First-principles data

Calculations on Ga2Ag3 [C2/m] with DFT-r2SCAN yield an average distance from the Ga site to its 13 nearest neighbors of 3.026 Å.